Computed values

| crystal | system | functional | remark | net Rh growth per cycle at 200 °C [atoms/nm²] | net Rh growth per cycle at 300 °C [atoms/nm²] | net Rh growth per cycle at 400 °C [atoms/nm²] |
|---|---|---|---|---|---|---|
| Rh-on-Rh(111) thermal ALD with Rh(C2H4)2(acac) dosed first, HI second and H2 third | doses: 10 Pa for 2 s then 100 Pa for 10 s then 100 Pa for 10 s, with 5 s purges, acac: acetylacetonate | a mean-field microkinetic model on r2SCAN+rVV10//rev-vdW-DF2 (worse than guessing on published processes) | this model missed its lab check; the model has no sink for the precursor's carbon, so any that stays limits growth; the slab's lower magnetic state isn't used; self-limited growth | 1.7 | 2.0 | 2.7 |